Computed values

| Crystal | Space group | Case | Functional | Remark | Result |
|---|---|---|---|---|---|
| PbSnO₃ (lead metastannate) | R3̄, no. 148 | - | r2SCAN | - | bulk modulus B 36 GPa |
| Ba₂In₇Sn | P4̄m2, no. 115 | pressurized to 1 GPa | PBEsol | - | theoretical bandgap 0.00 eV |
| Ti₃VCo₄ | P4/mmm, no. 123 | - | EV93 | - | near-Fermi-level density of states (DOS, window half-width ≈ 0.2 eV) 0.777 states/eV per atom; near-EF spin polarization 67.11 %; largest on-site spin moment 1.209 μ_B |
| Ca2OsBiO6 | R-3 | -2% biaxial strain in the (0001) plane | PBEsol | - | volume 13.4 Å³/atom |
| VHf₂NbO₈ | Cmm2, no. 35 | - | r2SCAN | - | net magnetic moment μ 0.17 μ_B/atom |
| CaB₂Te₄ | I4/m, no. 87 | - | MN15-L | - | electron effective mass 0.50 m0 |
| Zr₂Co₂Li | Immm, no. 71 | uniaxial strain ∥ [010]: -3% | r2SCAN | - | theoretical bandgap 0.00 eV |
| MoRuCo | P6₃/mmc, no. 194 | - | PBEsol | - | formation enthalpy -0.02 eV/atom |
| PbAuF₅ | P1̄, no. 2 | - | HSE06 | - | theoretical minimum vertical band gap 2.320 eV; isotropic shear modulus μ (Hill approximation) 7.22 GPa; Hill-averaged Young's modulus 17.40 GPa; Poisson's ratio from the Hill-averaged bulk and shear moduli 0.204; polycrystalline longitudinal sound velocity 1.901 km/s; aggregate shear-wave velocity VS 1.159 km/s |
| Cu₃AuSn₆ | R3̄m, no. 166 | - | BLYP | doubtful: it includes the strain energy of another functional's geometry | formation enthalpy 0.13 eV/atom |
| AlGaTa₂O₈ | Cm, no. 8 | - | PBEsol | - | formation enthalpy -2.77 eV/atom |
| FrCrF₆ | R3̄m, no. 166 | non-spin-polarized | r2SCAN | - | a 7.930 angstrom; cell parameter along the c axis 7.933 angstrom; theoretical density 4.485 g cm⁻³; nearest-neighbor distance averaged over all atoms 1.949 angstrom |